Simulation summary

HLE17 run on CaMgSe2 (P4/mmm) finished: hole effective mass (harmonic mean over directions) = 0.449 m_0
HSE06 run on ordered Cd0.5Hg0.5Se0.25Te0.75 (R3m) (remark: doubtful: the gap is so narrow that the bands may be inverted) finished: hole effective mass (harmonic mean over directions) = 0.084 m_0
mBJ run on ScGa2AlN4 (P-42m) finished: hole effective mass (harmonic mean over directions) = 1.671 m_0
r2SCAN run on Rb2Na2TiTe4 (C222) finished: hole effective mass (harmonic mean over directions) = 0.924 m_0
WC run on Cs3LaSc2S6 (Cm) (remark: doubtful) finished: hole effective mass (harmonic mean over directions) = 0.697 m_0
r²SCAN+D3(BJ) run on Sb4Se4TeS (P2/m) (remark: doubtful: the gap is so narrow that the bands may be inverted) finished: hole effective mass (harmonic mean over directions) = 0.190 m_0
TASK run on ordered In0.25Ga0.75Sb (Pmm2) finished: hole effective mass (harmonic mean over directions) = 0.067 m_0
r2SCAN run on Ge2Zn3O5 (Cm) (remark: doubtful) finished: hole effective mass (harmonic mean over directions) = 2.066 m_0